compound; space group; system; theory; remark; result
MgHfZr₃N₅ (magnesium hafnium zirconium nitride); Cm; -; MACE-MPA-0 (machine-learned potential); -; "shear sound speed (polycrystalline) 4.154 km/s; Debye temperature from elastic wave velocities 603.6 K"
Cu₃BiS₄ (copper bismuth sulfide); I4̄2m; -; r2SCAN meta-GGA; -; "length of lattice vector a 5.470 Å; length of lattice vector c 10.80 Å"
intermetallic Ti₃MoRh₂; P4/mmm; -; SevenNet-0 (machine-learned potential); -; "elastic stiffness c44 37.80 GPa; ν_H 0.417; longitudinal wave velocity of the polycrystalline aggregate 5.148 km/s; shear sound speed (polycrystalline) 1.946 km/s; Debye temperature from elastic wave velocities 264.3 K"
NbWMo2Si2Ge6; Imm2; -; r2SCAN meta-GGA; -; "N(E) within ~0.4 eV of E_F 0.276 states/eV per atom; mixing energy relative to WMoSiGe₃ and NbMoSiGe₃ in the Amm2 structure 1.084 meV per atom"
V₃Ag₂S₆Se(101̄0) surface; P6̄2m; 14.1-Å-thick slab; HSE06 hybrid DFT; -; workfunction 4.84 eV
intermetallic BaLaPd₂Ga₂; -; thin (112̄0)-oriented layer, thickness of about 9 Å, with substitution of the outermost Ga by Sn; DFT (PBEsol); -; workfunction 3.52 eV
intermetallic Y₃PtPd₂In₃(101̄0) surface; P6̄2m; 19.7-Å-thick slab; vdW-DF; -; theoretical E_gap 0.00 eV
ordered Ge₀.₅₆₂₅Si₀.₄₃₇₅; Cm; neutral vacant Si site (site 1 of 7), 48 atoms/cell; r2SCAN meta-GGA; -; "mean outward NN displacement Δr around the defect -0.187 Å; largest atomic shift in the host crystal 0.211 Å"
Al₄GaP₂Sb₃; Imm2; neutral vacant Sb site (next to 4 Al), 30 atoms/cell; r²SCAN+D4; -; "total magnetic moment per cell 1 Bohr magnetons; highest spin moment of any atom 0.198 Bohr magnetons"
ordered NbMo₀.₅W₂.₅; Immm; -; DFT (PBEsol); -; "longitudinal wave velocity of the polycrystalline aggregate 5.378 km/s; shear sound speed (polycrystalline) 2.856 km/s; Debye temperature from elastic wave velocities 376.9 K"
MgPbSe₂ (magnesium lead selenide); P1̄; neutral F interstitial, 32-site supercell, all Δμ = 0 relative to the elemental phases; DFT (PBEsol); -; E_f -2.69 eV
Ca₂Ir₃AuGe₄ (calcium iridium gold germanide); P4̄m2; -; HSE12; -; N(E) within ~0.4 eV of E_F 0.424 states/eV per atom
D019 InNi₃; -; -; HSE12s; -; net magnetization 0.63 μ_B/atom
In3GaTe2Se2; Pm; -; HSE06+D3; -; volume per atom 32.2 Å3/atom
alpha-Ta2C; P-3m1; Cr substituting for Ta, 1 in 18; r2SCAN meta-GGA; -; "length of lattice vector a 3.096 Å; length of lattice vector c 4.919 Å; average distance from the dopant site to its 3 nearest neighbors 2.074 Å; relative change in volume per atom -1.375 %"
intermetallic Ti₂W₃; -; thin (0001)-oriented layer, parent-cubic {111} orientation, thickness of about 9 Å, with replacement of the outermost titanium by tantalum; HSE06 hybrid DFT; -; workfunction 3.56 eV
Cu₂CdSnTe₄ (copper cadmium tin telluride); I4̄2m; Co substitutional on Cu, sublattice concentration 1/8; HSE06 hybrid DFT; doubtful: the moment doesn't fit the electron count, so bands are partly filled on this k-mesh; "theoretical largest gap near E_F 0.652 eV; theoretical ε(lowest unoccupied) − ε(highest occupied) 0.000 eV; total magnetic moment per cell 2.75 Bohr magnetons; highest spin moment of any atom 2.530 Bohr magnetons"
Sc₃RuGa₃Ge₂ (scandium ruthenium gallium germanide); P31m; neutral antisite Ga on the Ge sublattice, 54 atoms/cell; r2SCAN meta-GGA; -; "mean outward NN displacement Δr around the defect -0.016 Å; largest atomic shift in the host crystal 0.050 Å"
Al5As3Sb2; Cm; Sn substituting for Sb (site 1 of 2), 1 in 6; DFT (PBEsol); -; substitution energy 1.12 eV
wurtz-kesterite FeAg₂SiS₄; -; In substitutional on Si, sublattice concentration 1/4; HSE06 hybrid DFT; -; "theoretical ε(lowest unoccupied) − ε(highest occupied) 1.519 eV; total magnetic moment per cell 17 Bohr magnetons; highest spin moment of any atom 3.867 Bohr magnetons"
BaSr2Fe2PbO9; P-3m1; -; PBEsol+DMFT; -; "largest long-lived d-shell local moment in the paramagnetic state 3.788 Bohr magnetons; max. instantaneous d moment 3.945 Bohr magnetons"
Pd4In3Al; P4/mmm; (110) surface, 11.1 Å film; DFT (PBEsol); -; E_surf 1.04 J m⁻²
intermetallic Pt₄In; Imma; -; SOGGA; -; N(E) within ~0.2 eV of E_F 0.657 states/eV per atom
intermetallic HfMn; Fd3̄m; Y substitutional on Hf, sublattice concentration 1/12; r2SCAN meta-GGA; doubtful; spin polarisation of the electronic states near the Fermi level -0.66 %
W₃Se₂ (tungsten selenide); I4/mmm; -; rVV10; -; N(E) within ~0.4 eV of E_F 0.806 states/eV per atom
tetragonal SrHfO3; I4/mcm; Lu substituting for Sr, 1 in 6; AM05; doubtful: it includes the strain energy of another functional's geometry; substitution energy 2.47 eV
ordered Ta₀.₄Nb₀.₆; Fmmm; -; DFT (PBEsol); -; theoretical E_gap 0.00 eV
CrPt₅P (chromium platinum phosphide); P4/mmm; Sb substitutional on Cr, sublattice concentration 1/4; OFR2; doubtful: it includes the strain energy of another functional's geometry; substitution energy 0.56 eV
intermetallic La₄Pd₄ZnSn₃; Pm; -; r2SCAN meta-GGA; -; "shear sound speed (polycrystalline) 1.746 km/s; Debye temperature from elastic wave velocities 203.1 K"
Al7P5Sb2; Cm; Ru substituting for Al (site 1 of 7), 1 in 21; DFT (PBEsol); doubtful: the cell isn't fully relaxed; "total magnetic moment per cell 0.987 Bohr magnetons; highest spin moment of any atom 0.350 Bohr magnetons"
intermetallic Ba₂MgBi₂; Ibam; -; DFT (PBEsol); without LO-TO splitting; highest phonon wavenumber at q = 0 (without LO–TO splitting) 244 cm^-1
Na3CrO4; -; (100) film, about 10 Å thick (on the ordered crystal's own axes), with S for the outermost O; MS-B86bl; -; valence band maximum below the vacuum level 4.52 eV